* cubic lead(II) zirconate: r2SCAN calculated minimum direct band gap 2.883 eV